Calculated properties

BaPbSn$_{2}$F$_{8}$, isolated sheet by PBE+D3(BJ) => ionisation energy 6.02 eV
ordered W$_{0.5}$Mo$_{0.5}$Se$_{2}$, isolated sheet by DFT (PBEsol) => ionisation energy 5.26 eV
GeS, isolated sheet, +1.5% in-plane biaxial strain by r2SCAN meta-GGA => ionisation energy 5.42 eV
ordered WSe$_{0.5}$Te$_{1.5}$, isolated sheet, +3% in-plane uniaxial strain perpendicular to the shortest lattice vector by HSE06@PBE (remark: doubtful) => ionisation energy 4.81 eV
BiSbTe$_{3}$, isolated sheet, +1.6% in-plane biaxial strain by HSE06@PBE => ionisation energy 5.38 eV
SnSSe, isolated sheet, +1% in-plane biaxial strain by HSE06@PBE (remark: doubtful) => ionisation energy 6.89 eV
ordered Sb$_{2}$Se$_{1.5}$Te$_{1.5}$, isolated sheet by PBE+D3(BJ) (remark: doubtful) => ionisation energy 4.93 eV
MnSb2F12, sheet, +1.5% uniaxial strain in its plane, at right angles to a shortest lattice vector, other dimensions held by HSE03 => ionisation energy 9.91 eV
TiZr$_{2}$S$_{6}$, isolated sheet, -2.4% in-plane uniaxial strain perpendicular to the shortest lattice vector by DFT (PBE) => ionisation energy 5.99 eV
CdCl$_{2}$, isolated sheet by DFT (PBEsol) => ionisation energy 7.92 eV
GeBi$_{2}$S$_{2}$Te$_{2}$, isolated sheet by HSE06@PBE => ionisation energy 5.17 eV
HfSn$_{2}$Se$_{6}$, isolated sheet by DFT (PBEsol) => ionisation energy 6.05 eV